Simulation summary

Calculations on Y on Ge's site in rutile GeO2 in P42/mnm (net spin 2 μB at charge +1 and 1 μB at charge 0) with HSE06 hybrid DFT (remark: from an extrapolated curve; such values missed their lab check) yield a relaxation energy (charge +1, from the geometry of charge 0) of 1.04 eV and a Huang Rhys factor (charge +1, from the geometry of charge 0) of 25.
Calculations on gold on the cadmium site (AuCd) in cubic CdTe (net spin 1 μB at charge 0 and 0 μB at charge -1) with HISS (remark: such values missed their lab check) yield a relaxation energy (charge 0, from the geometry of charge -1) of 0.15 eV, a Huang Rhys factor (charge 0, from the geometry of charge -1) of 16, an effective phonon energy (charge 0, along the 0/-1 configuration coordinate) of 8 meV, a relaxation energy (charge -1, from the geometry of charge 0) of 0.18 eV, a Huang Rhys factor (charge -1, from the geometry of charge 0) of 18 and an effective phonon energy (charge -1, along the 0/-1 configuration coordinate) of 9 meV.
With r2SCAN meta-GGA, we obtain for Zn on Ga's site in beta-Ga2O3 in C2/m (on the Ga site with 4 O neighbours at a mean 1.84 Å, net spin 1 μB at charge 0 and 0 μB at charge -1, in a metastable form at charge -1) (remark: from an extrapolated curve; such values missed their lab check) a relaxation energy (charge 0, from the geometry of charge -1) of 0.46 eV and a Huang Rhys factor (charge 0, from the geometry of charge -1) of 8.1.
Calculations on bismuth on the lanthanum site (BiLa) in A-La2O3 (net spin 1 μB at charge -1 and 0 μB at charge -2) with DD-r2SCAN (remark: one charge is never the lowest (negative U); the same atoms are lower as another defect; such values missed their lab check) yield a relaxation energy (charge -1, from the geometry of charge -2) of 1.17 eV, a Huang Rhys factor (charge -1, from the geometry of charge -2) of 53, an effective phonon energy (charge -1, along the -1/-2 configuration coordinate) of 18 meV, a relaxation energy (charge -2, from the geometry of charge -1) of 1.26 eV, a Huang Rhys factor (charge -2, from the geometry of charge -1) of 48 and an effective phonon energy (charge -2, along the -1/-2 configuration coordinate) of 22 meV.
With HISS, we obtain for nickel on the titanium site (NiTi) in anatase TiO2 (net spin 0 μB at charge 0 and 1 μB at charge -1) (remark: the same atoms are lower as another defect; such values missed their lab check) a relaxation energy (charge 0, from the geometry of charge -1) of 1.03 eV, a Huang Rhys factor (charge 0, from the geometry of charge -1) of 16, an effective phonon energy (charge 0, along the 0/-1 configuration coordinate) of 59 meV, a relaxation energy (charge -1, from the geometry of charge 0) of 1.10 eV, a Huang Rhys factor (charge -1, from the geometry of charge 0) of 17 and an effective phonon energy (charge -1, along the 0/-1 configuration coordinate) of 60 meV.
Calculations on a pair made of boron on the aluminum site and a nitrogen vacancy (BAl–VN) in wurtzite AlN (net spin 1 μB at charge -2 and 0 μB at charge -3, in a metastable form at charge -2) with r2SCAN meta-GGA (remark: it has rearranged away from the named sites; one charge is never the lowest (negative U); the same atoms are lower as another defect; such values missed their lab check) yield a relaxation energy (charge -2, from the geometry of charge -3) of 0.90 eV, a Huang Rhys factor (charge -2, from the geometry of charge -3) of 20, an effective phonon energy (charge -2, along the -2/-3 configuration coordinate) of 38 meV, a relaxation energy (charge -3, from the geometry of charge -2) of 0.94 eV, a Huang Rhys factor (charge -3, from the geometry of charge -2) of 19 and an effective phonon energy (charge -3, along the -2/-3 configuration coordinate) of 43 meV.
With r2SCAN meta-GGA, we obtain for platinum at an interstitial site (Pt_i) in corundum (Al2O3) (net spin 0 μB at charge 0 and 1 μB at charge -1, in a metastable form at charge 0) (remark: one charge is never the lowest (negative U); such values missed their lab check) a relaxation energy (charge 0, from the geometry of charge -1) of 1.35 eV.
Calculations on Nb on Ga's site in zinc-blende GaP in F-43m (net spin 2 μB at charge 0 and 1 μB at charge -1) with r2SCAN meta-GGA (remark: the spin is unsure; such values missed their lab check) yield a relaxation energy (charge 0, from the geometry of charge -1) of 0.08 eV, a Huang Rhys factor (charge 0, from the geometry of charge -1) of 2.8, an effective phonon energy (charge 0, along the 0/-1 configuration coordinate) of 23 meV, a relaxation energy (charge -1, from the geometry of charge 0) of 0.07 eV, a Huang Rhys factor (charge -1, from the geometry of charge 0) of 2.7 and an effective phonon energy (charge -1, along the 0/-1 configuration coordinate) of 22 meV.
Calculations on a pair made of carbon on the silicon site and a germanium vacancy (CSi–VGe) in zinc-blende Si0.5Ge0.5 (an ordered alloy, net spin 0 μB at charge 0 and 1 μB at charge -1) with HISS (remark: the same atoms are lower as another defect; the spin is unsure; may be a broken-symmetry spin state; such values missed their lab check) yield a relaxation energy (charge 0, from the geometry of charge -1) of 0.40 eV, a Huang Rhys factor (charge 0, from the geometry of charge -1) of 27, an effective phonon energy (charge 0, along the 0/-1 configuration coordinate) of 15 meV, a relaxation energy (charge -1, from the geometry of charge 0) of 0.23 eV, a Huang Rhys factor (charge -1, from the geometry of charge 0) of 16 and an effective phonon energy (charge -1, along the 0/-1 configuration coordinate) of 15 meV.
With HSE06 hybrid DFT, we obtain for a pair made of antisite carbon on the silicon sublattice and a silicon vacancy (CSi–VSi) in 4H-SiC in P6_3mc (on the hexagonal site of Si and the hexagonal site of Si, net spin 1 μB at charge +1 and 0 μB at charge 0) (remark: the same atoms are lower as another defect; may be a broken-symmetry spin state; the spin is unsure; such values missed their lab check) a relaxation energy (charge +1, from the geometry of charge 0) of 0.44 eV, a Huang Rhys factor (charge +1, from the geometry of charge 0) of 14, an effective phonon energy (charge +1, along the +1/0 configuration coordinate) of 27 meV, a relaxation energy (charge 0, from the geometry of charge +1) of 0.97 eV, a Huang Rhys factor (charge 0, from the geometry of charge +1) of 15 and an effective phonon energy (charge 0, along the +1/0 configuration coordinate) of 63 meV.
Calculations on N on B's site in h-BN in P63/mmc (net spin 1 μB at charge +1 and 0 μB at charge 0) with HISS (remark: such values missed their lab check) yield a relaxation energy (charge +1, from the geometry of charge 0) of 1.10 eV, a Huang Rhys factor (charge +1, from the geometry of charge 0) of 26, an effective phonon energy (charge +1, along the +1/0 configuration coordinate) of 38 meV, a relaxation energy (charge 0, from the geometry of charge +1) of 0.87 eV, a Huang Rhys factor (charge 0, from the geometry of charge +1) of 11 and an effective phonon energy (charge 0, along the +1/0 configuration coordinate) of 72 meV.
Calculations on Mg on Sc's site in cubic Sc2O3 in Ia-3 (on the Sc site with 6 O neighbours at a mean 2.12 Å, net spin 2 μB at charge +1 and 1 μB at charge 0) with DD-r2SCAN (remark: the same atoms are lower as another defect; from an extrapolated curve; such values missed their lab check) yield a relaxation energy (charge +1, from the geometry of charge 0) of 1.21 eV and a Huang Rhys factor (charge +1, from the geometry of charge 0) of 25.
With r2SCAN meta-GGA, we obtain for the zinc–vacancy pair (ZnSi–VSi) in diamond cubic Si (net spin 0 μB at charge 0 and 1 μB at charge -1) (remark: it has rearranged away from the named sites; from an extrapolated curve; such values missed their lab check) a relaxation energy (charge -1, from the geometry of charge 0) of 0.02 eV and a Huang Rhys factor (charge -1, from the geometry of charge 0) of 0.74.
With r2SCAN meta-GGA, we obtain for antimony on the yttrium site (SbY) in cubic Y2O3 in Ia-3 (on the Y site with 6 O neighbours at a mean 2.28 Å, net spin 0 μB at charge +2 and 1 μB at charge +1) (remark: one charge is never the lowest (negative U); such values missed their lab check) a relaxation energy (charge +2, from the geometry of charge +1) of 1.56 eV, a Huang Rhys factor (charge +2, from the geometry of charge +1) of 26, an effective phonon energy (charge +2, along the +2/+1 configuration coordinate) of 58 meV, a relaxation energy (charge +1, from the geometry of charge +2) of 1.14 eV, a Huang Rhys factor (charge +1, from the geometry of charge +2) of 22 and an effective phonon energy (charge +1, along the +2/+1 configuration coordinate) of 46 meV.
With HSE06 hybrid DFT, we obtain for a pair made of silicon on the hafnium site and an oxygen vacancy (SiHf–VO) in ordered Hf0.5Zr0.5O2 in Pc (on the O site with 2 Hf + 1 Zr neighbours at a mean 2.11 Å, net spin 0 μB at charge 0 and 1 μB at charge -1, in a metastable form at charge 0) (remark: such values missed their lab check) a relaxation energy (charge 0, from the geometry of charge -1) of 1.06 eV and a relaxation energy (charge -1, from the geometry of charge 0) of 1.02 eV.
With DD-r2SCAN, we obtain for a pair made of oxygen on the nitrogen site and hydrogen at an interstitial site (O_N–H_i) in beta-Si3N4 (on the N site with 3 Si neighbours at a mean 1.74 Å, net spin 1 μB at charge -1 and 0 μB at charge -2, in a metastable form at charge -1) (remark: one charge is never the lowest (negative U); it has rearranged away from the named sites; the pair isn't bound at some charges; such values missed their lab check) a relaxation energy (charge -1, from the geometry of charge -2) of 1.96 eV and a relaxation energy (charge -2, from the geometry of charge -1) of 2.08 eV.
With HSE06 hybrid DFT, we obtain for a pair made of tungsten on the hafnium site and an oxygen vacancy (WHf–VO) in m-HfO2 (on the O site with 3 Hf neighbours at a mean 2.08 Å, net spin 2 μB at charge 0 and 3 μB at charge -1, in a metastable form at charge 0) (remark: such values missed their lab check) a relaxation energy (charge 0, from the geometry of charge -1) of 1.03 eV, a Huang Rhys factor (charge 0, from the geometry of charge -1) of 24, an effective phonon energy (charge 0, along the 0/-1 configuration coordinate) of 36 meV, a relaxation energy (charge -1, from the geometry of charge 0) of 1.01 eV, a Huang Rhys factor (charge -1, from the geometry of charge 0) of 24 and an effective phonon energy (charge -1, along the 0/-1 configuration coordinate) of 36 meV.
Calculations on iridium on the tin site (IrSn) in rutile SnO2 (net spin 1 μB at charge +2 and 2 μB at charge +1) with r2SCAN meta-GGA (remark: one charge would lose its carrier to a band; from an extrapolated curve; such values missed their lab check) yield a relaxation energy (charge +2, from the geometry of charge +1) of 0.55 eV and a Huang Rhys factor (charge +2, from the geometry of charge +1) of 10.
Calculations on a pair made of indium on the gallium site and a native nitrogen interstitial (In_Ga–N_i) in wurtzite GaN (net spin 1 μB at charge 0 and 0 μB at charge -1) with DD-r2SCAN (remark: the pair isn't bound at some charges; such values missed their lab check) yield a relaxation energy (charge 0, from the geometry of charge -1) of 0.90 eV, a Huang Rhys factor (charge 0, from the geometry of charge -1) of 26, an effective phonon energy (charge 0, along the 0/-1 configuration coordinate) of 30 meV, a relaxation energy (charge -1, from the geometry of charge 0) of 0.88 eV, a Huang Rhys factor (charge -1, from the geometry of charge 0) of 23 and an effective phonon energy (charge -1, along the 0/-1 configuration coordinate) of 35 meV.
With r2SCAN meta-GGA, we obtain for a pair made of carbon on the arsenic site and a gallium vacancy (CAs–VGa) in zinc-blende GaAs in F-43m (net spin 2 μB at charge -2 and 1 μB at charge -3) (remark: the pair isn't bound at some charges; such values missed their lab check) a relaxation energy (charge -2, from the geometry of charge -3) of 0.09 eV, a Huang Rhys factor (charge -2, from the geometry of charge -3) of 6.4, an effective phonon energy (charge -2, along the -2/-3 configuration coordinate) of 12 meV, a relaxation energy (charge -3, from the geometry of charge -2) of 0.12 eV, a Huang Rhys factor (charge -3, from the geometry of charge -2) of 8.0 and an effective phonon energy (charge -3, along the -2/-3 configuration coordinate) of 13 meV.
Calculations on an oxygen vacancy (VO) in rhombohedral LaAlO3 (net spin 0 μB at charge +2 and 1 μB at charge +1) with r2SCAN meta-GGA (remark: such values missed their lab check) yield a relaxation energy (charge +2, from the geometry of charge +1) of 1.15 eV, a Huang Rhys factor (charge +2, from the geometry of charge +1) of 30, an effective phonon energy (charge +2, along the +2/+1 configuration coordinate) of 31 meV, a relaxation energy (charge +1, from the geometry of charge +2) of 1.16 eV, a Huang Rhys factor (charge +1, from the geometry of charge +2) of 30 and an effective phonon energy (charge +1, along the +2/+1 configuration coordinate) of 32 meV.
Calculations on a titanium vacancy (VTi) in tetragonal SrTiO3 (net spin 1 μB at charge -3 and 0 μB at charge -4) with HSE06 hybrid DFT (remark: one charge is never the lowest (negative U); depends on the cell's size; may include a distortion of the host itself; from an extrapolated curve; such values missed their lab check) yield a relaxation energy (charge -3, from the geometry of charge -4) of 1.48 eV and a Huang Rhys factor (charge -3, from the geometry of charge -4) of 42.
With DD-r2SCAN, we obtain for As on Ge's site next to Bi on Ge's site in diamond-cubic Ge in Fd-3m (net spin 1 μB at charge +1 and 0 μB at charge 0) (remark: one charge is never the lowest (negative U); it has rearranged away from the named sites; from an extrapolated curve; such values missed their lab check) a relaxation energy (charge +1, from the geometry of charge 0) of 0.59 eV and a relaxation energy (charge 0, from the geometry of charge +1) of 0.56 eV.